{"formula": "dissociative attachment (e + NbCl → Nb + Cl⁻, gas phase)", "xc": "ωB97M-V//ωB97X-D3(BJ)", "remark": "not checked against measurements", "thermochemical threshold energy at 0 K [eV]": 0.95}
{"formula": "alpha-Al2O3", "case": "interstitial W atom (W_i), charge +1, spin 1/2, about Ci symmetry, nucleus: Al with 6 O at 1.83 to 1.98 Å, 3.69 Å from the atom with the most spin, mean of 2 alike", "xc": "DD-PBE0 on HSE06 geometries", "net spin on the atom (in its Voronoi cell) [electrons]": 0.001}
{"formula": "cubic Pt", "sg": "No. 225", "case": "cadmium on the platinum sublattice at the γus configuration for (111) slip by 1/6[11-2]", "xc": "RPBE on r2SCAN geometries", "remark": "not checked against measurements", "segregation energy (on the site nearest the fault plane, negative if bound) [eV]": -0.108}
{"formula": "Al in place of Ni at the Σ = 7 (321) symmetric tilt grain boundary (tilt axis [-111]) in CsCl-type NiAl", "case": "one antisite atom per 0.92 nm²", "xc": "RPBE", "remark": "not checked against measurements", "segregation energy from a substitutional site in bulk NiAl (negative if bound) (most stable site) [eV]": -0.85}
{"formula": "the reaction SiFCH3* → SiCH3* + F* on Si-terminated CoSi2(111)", "xc": "r2SCAN+rVV10//rev-vdW-DF2", "remark": "the same calculation in rev-vdW-DF2 missed its lab check", "activation barrier from the adsorbed reactant [eV]": 0.86}
{"formula": "amorphous In-Ga-Zn oxide (In:Ga:Zn = 3:1:1)", "case": "Zn atom (bonded to 4 O; 3.85 Å from the defect) at interstitial H (charge -1; as H on metal; nearest metals In at 1.9 Å, In at 2.1 Å, In at 2.9 Å, In at 3.2 Å and In at 3.7 Å)", "xc": "r2SCAN meta-GGA", "remark": "not checked against measurements; a learned potential made the glass; usually not the lowest form at this charge; includes a lasting rearrangement of the glass; without the cell's charged background, about 0.2 eV higher per unit of positive charge; with the core hole its sign may differ", "initial-state Zn 1s binding-energy shift (relative to its element's mean in the defect-free film) [eV]": -0.39, "initial-state Zn 1s binding-energy shift (relative to the same atom without the defect) [eV]": -0.12}
{"formula": "isolated Cu atom on Rh(111) precovered with 1/4 monolayer of S", "xc": "DFT (PBEsol)", "remark": "the added element's arrangement is assumed", "distance to the nearest Rh atom (at its lowest site) [Å]": 2.49, "height above the clean surface's outermost atom (at its lowest site) [Å]": 0.31, "Bader charge (at its lowest site) [e]": 0.37, "magnitude of its Hirshfeld spin moment (at its lowest site) [μB]": 0.00}
{"formula": "gaseous ZnClI", "case": "name: chloroiodozinc", "xc": "PBE0-D3(BJ)//ωB97X-D3(BJ)", "remark": "not checked against measurements; probably a little low, as the bonds to iodine come out too short", "vertical electron affinity [eV]": 0.41, "anion vertical detachment energy [eV]": 2.35}
{"formula": "the aqueous cleavage of the Si-N bond of SiF3-NHSiH3 (a cluster model of silicon nitride) by NH3", "case": "3 further explicit waters, etchant at 1 mol/L, associative path", "xc": "ωB97M-V/SMD//B3LYP-D4", "remark": "this method missed its lab check", "Gibbs energy of the reactant complex relative to the separated reactants (25 °C) [kJ/mol]": 46.6, "Gibbs energy of the first intermediate relative to the separated reactants (adduct, 25 °C) [kJ/mol]": -35.2, "Gibbs energy of the second transition state relative to the separated reactants (H transfer, 25 °C) [kJ/mol]": 2.2, "Gibbs energy of the second intermediate relative to the separated reactants (adduct, 25 °C) [kJ/mol]": -16.0, "Gibbs energy of the third transition state relative to the separated reactants (Si-N forms, 25 °C) [kJ/mol]": 13.7, "Gibbs energy of the third intermediate relative to the separated reactants (adduct, 25 °C) [kJ/mol]": -38.8}
{"formula": "the aqueous cleavage of the Si-N bond of SiF3-NHSiH3 (a cluster model of silicon nitride) by water (helped by acetic acid)", "case": "3 further explicit waters, etchant at 1 mol/L, associative path", "xc": "ωB97M-V/SMD//B3LYP-D4", "remark": "this method missed its lab check", "electronic energy of the reactant complex relative to the separated reactants [kJ/mol]": -33.0, "electronic energy of the first intermediate relative to the separated reactants (adduct) [kJ/mol]": -49.0, "electronic energy of the second transition state relative to the separated reactants (H transfer) [kJ/mol]": -47.4, "electronic energy of the second intermediate relative to the separated reactants (adduct) [kJ/mol]": -59.9, "electronic energy of the third transition state relative to the separated reactants (2 H transfers) [kJ/mol]": -34.4, "electronic energy of the third intermediate relative to the separated reactants (adduct) [kJ/mol]": -83.2}
{"formula": "the aqueous cleavage of the Ge-Si bond of GeH(SiH3)2-SiH3 (a cluster model of SiGe) by HF2⁻", "case": "3 further explicit waters, etchant at 1 mol/L, direct path with no adduct", "xc": "PBE0-D3(BJ)/SMD//B3LYP-D4", "remark": "this method missed its lab check; ωB97M-V's barriers for Ge and SiGe are far above those from measured etch rates", "Gibbs energy barrier at 25 °C (largest rise from the reactants or any minimum reached first) [kJ/mol]": 175.0, "log10 of the Eyring rate per bond in s⁻¹ (25 °C, 1 mol/L of etchant)": -17.9}
{"formula": "Sn-substituted anatase TiO2 (1 Sn on Ti sites per 8 formula units)", "case": "(101) film at +2% biaxial strain, space group Cm, the ideal anatase cell's axes, single domain at 0 K and fixed strain", "xc": "r2SCAN+rVV10 with PBEsol's Born charges and ε∞", "remark": "this method missed its lab check", "permittivity between fields of ±1 MV/cm (normal to the film)": 43.1, "polarization induced by 1 MV/cm (normal to the film, in the stiffer sense) [μC/cm²]": 3.70, "energy density stored at 1 MV/cm (normal to the film, in the stiffer sense) [J/cm³]": 1.83}
{"formula": "Sn on W's site beside a vacancy of S in free-standing monolayer 2H-WS2", "xc": "r2SCAN+rVV10", "remark": "not checked against measurements", "formation energy when neutral (from α-Sn, bcc W and α-S) [eV]": 7.16}
{"formula": "amorphous mixed oxide of indium, gallium and zinc in the atomic proportions 1:2:1", "case": "O atom (neighbours In at 2.05 Å (which has 6 O), In at 2.10 Å (5 O), In at 2.19 Å (6 O), In at 2.28 Å (5 O)), defect-free, quenched sample 3, 1 eV broadening, energy scale calibrated to ZnO's measured peak", "xc": "r2SCAN with half a core hole", "remark": "such values missed their lab check; a learned potential made the glass", "onset of the O K-edge absorption (where the cross-section reaches 0.25 Mb) [eV]": 531.74, "centroid of the O K-edge absorption (over 528 to 548 eV) [eV]": 538.57, "peak energy of the O K-edge absorption (1st of 3 peaks) [eV]": 533.6, "peak energy of the O K-edge absorption (2nd of 3 peaks) [eV]": 537.4, "peak energy of the O K-edge absorption (3rd of 3 peaks) [eV]": 541.6}
{"formula": "gas-phase dissociative electron attachment e⁻ + GeMe3(NH2) → GeMe2(NH2) + CH3⁻", "xc": "r2SCAN-D4//ωB97X-D3(BJ)", "remark": "not checked against measurements", "thermochemical threshold energy at 0 K [eV]": 3.15}
{"formula": "solid In(C9H19N)(C3HF6O)3 (C9H19N has SMILES CC1(C)CCCC(C)(C)N1, C3HF6O has SMILES [O-]C(C(F)(F)F)C(F)(F)F)", "case": "molecular crystal, space group P21/c, 4 formula units per primitive cell", "xc": "rev-vdW-DF2", "remark": "this method missed its lab check on differences between like compounds; probably too high, as the crystal has no thermal expansion or disorder; a very soft mode may overstate the entropy and pressure", "sublimation entropy at 298 K and 1 bar [J/(mol K)]": 282}
{"formula": "am-InGaZnO4", "case": "O atom (bonded to 4 Zn; 3.55 Å from the defect) at interstitial H (charge -1; as a hydroxyl; nearest metals Zn at 2.5 Å, Zn at 2.6 Å, In at 2.6 Å, In at 2.8 Å and Ga at 2.9 Å)", "xc": "r2SCAN meta-GGA", "remark": "not checked against measurements; a learned potential made the glass; metals trap two of the electrons, and in HSE06 such forms are almost never as stable as charge +1; includes a lasting rearrangement of the glass; without the cell's charged background, about 0.2 eV higher per unit of positive charge; with the core hole its sign may differ", "initial-state O 1s binding-energy shift (relative to its element's mean in the defect-free film) [eV]": 0.09, "initial-state O 1s binding-energy shift (relative to the same atom without the defect) [eV]": -0.02}
{"formula": "Al(CH3)2* + CuI* → Al(CH3)2I* + Cu* on θ-CuAl2(001) (Al termination)", "xc": "harmonic transition-state theory on RPBE//rev-vdW-DF2", "remark": "the surface itself rearranges", "log10 of the backward rate constant in s⁻¹ (300 °C, per site at unit coverages)": 5.8}
{"formula": "layered Ruddlesden-Popper perovskite Ca3Ti2O7", "case": "(001) film at +2% biaxial strain, space group Cmc21, the ideal Ruddlesden-Popper cell's axes a ≤ b", "xc": "PBEsol on r2SCAN+rVV10 geometries", "remark": "this method missed its lab check", "optical permittivity along a": 5.29, "optical permittivity along b": 5.29, "optical permittivity along c": 5.17}
{"formula": "unsupported 8-cation-layer Hf0.5Zr0.5O2 (112) slab cleaved from the tetragonal P42/nmc phase", "case": "indexed on a 3.6 × 3.6 × 5.2 Å cell, Hf and Zr in alternate planes, with 3 × (O replaced by NH) on each face per 37 Å² cell", "xc": "HSE06 on r2SCAN+rVV10 geometries", "remark": "not checked against measurements; sensitive to the arrangement of H; the k-mesh can miss a band edge", "ionisation energy (mean of both faces) [eV]": 5.19, "electron affinity (mean of both faces) [eV]": 0.90, "computed band gap (counting any surface states) [eV]": 4.3}
{"formula": "an O vacancy in amorphous In2O3", "case": "180-atom sample no. 4, Fermi level at the conduction band minimum, against ½O2", "xc": "HISS", "remark": "a learned potential made the glass; not checked against measurements; corrected for the glass's own relaxation", "formation energy at the most stable site (charge 0) [eV]": 2.80}
{"formula": "gas-phase ion-pair formation e⁻ + BMe2(OH2) → BMe(OH2)⁺ + CH3⁻ + e⁻", "xc": "PBE0-D3(BJ)//ωB97X-D3(BJ)", "remark": "not checked against measurements", "thermochemical threshold energy at 0 K [eV]": 9.68}
{"formula": "4H-SiC", "sg": "No. 186", "case": "N-F pair (N_C–F_i), in its lowest form at each charge", "xc": "DD-r2SCAN", "remark": "the pair may not be bound; not checked against measurements", "lowest principal value of the elastic dipole (positive if it expands the crystal) (charge +2, Fermi level at the valence band top) [eV]": 5.4, "middle principal value of the elastic dipole (positive if it expands the crystal) (charge +2, Fermi level at the valence band top) [eV]": 6.1, "highest principal value of the elastic dipole (positive if it expands the crystal) (charge +2, Fermi level at the valence band top) [eV]": 18.8}
{"formula": "O-precovered Ru(0001) (0.25 ML, hcp sites, 2×2)", "case": "surface Ru atom (bonded to H and 9 Ru; 1.2 Å below the adsorbate-free surface's top heavy atom) beside intact adsorbed butanal, coverage 0.99 per nm²", "xc": "r2SCAN ΔSCF on r2SCAN+rVV10 geometries", "remark": "its lab check passed, but had no case like this", "core-level Ru 3d5/2 binding energy (from the Fermi level, calibrated to one measured line) [eV]": 279.57, "core-level Ru 3d5/2 binding-energy shift (relative to the substrate's own line) [eV]": -0.43, "initial-state part of the Ru 3d5/2 shift (relative to the substrate's own line) [eV]": -0.38, "final-state (screening) part of the Ru 3d5/2 shift (relative to the substrate's own line) [eV]": -0.05}
{"formula": "gaseous Zr(NH2)3⁺", "case": "singlet, cation of: triamidozirconium", "xc": "ωB97X-D3(BJ)", "Hirshfeld charge on the Zr atom [e]": 1.13, "Hirshfeld charge on each amido ligand [e]": -0.04}
{"formula": "gas-phase ion-pair dissociation e⁻ + YOF → YO⁺ + F⁻ + e⁻", "xc": "B2GP-PLYP-D3(BJ)//ωB97X-D3(BJ)", "remark": "not checked against measurements", "thermochemical threshold energy at 0 K [eV]": 8.62}
{"formula": "an O vacancy in amorphous In-Ga-Zn oxide (In:Ga:Zn = 4:1:1)", "case": "Fermi level at the conduction band minimum, against ½O2", "xc": "HSE06 (relaxed in HSE06)", "remark": "a learned potential made the glass; not checked against measurements", "standard deviation over samples of the lowest formation energy plus long-range migration barrier (charge +2) [eV]": 0.31}
{"formula": "gaseous SnFI⁺", "case": "doublet, cation of: fluoroiodotin", "xc": "ωB97X-D3(BJ)", "Hirshfeld charge on the Sn atom [e]": 0.85, "Hirshfeld charge on the F atom [e]": -0.26, "Hirshfeld charge on the I atom [e]": 0.41, "Hirshfeld spin population on the Sn atom": 0.01, "Hirshfeld spin population on the F atom": 0.03, "Hirshfeld spin population on the I atom": 0.96}
{"formula": "Cl at the Σ13 symmetric tilt grain boundary of fcc Cu with boundary plane (320) and tilt axis [001]", "case": "one solute atom per 0.69 nm²", "xc": "r2SCAN meta-GGA", "remark": "not checked against measurements", "free-surface segregation energy from a substitutional site in bulk Cu (negative if bound) (solute at its most stable site on either fracture surface) [eV]": -4.16}
{"formula": "Sb-doped In2O3 (Ia-3, 9.5×10²⁰ cm⁻³, 3.12% of In sites substituted)", "case": "periodic array of neutral dopants, site beside 6 O, at the undoped r2SCAN lattice, site symmetry -3, no spin-orbit coupling", "xc": "LAK on r2SCAN geometries", "remark": "the same calculation in HSE06 missed its lab check; another form is close in energy, and other methods may prefer it", "computed change in the band gap on doping (between the host-like band edges) [eV]": -0.147}
{"formula": "Pt substituting for one Al atom in the top layer of Al/Ir-terminated IrAl(110)", "xc": "rev-vdW-DF2", "remark": "this method missed its lab check on pure metals", "substitution energy (Pt taken from solid Pt, Al returned to solid Al) [eV]": 2.26, "segregation energy (from the like site 4.4 Å deep, negative if this site is favored) [eV]": -1.18}
{"formula": "one H2S molecule on free-standing monolayer h-BN with a triangular nine-atom hole (six B and three N) whose 9 rim atoms each carry one H", "case": "at the transition state for passing through", "xc": "r2SCAN+rVV10", "distance of its centre of mass from the sheet's mid-plane [Å]": 0.13, "lateral distance of its centre of mass from the defect's centre [Å]": 0.33, "acute angle between the line from the molecule's S to the mean of its H and the sheet's normal [degrees]": 76, "Bader charge of the molecule [e]": 0.01, "shortest distance from the molecule's H to the sheet's H [Å]": 2.00, "shortest distance from the molecule's S to the sheet's H [Å]": 2.31}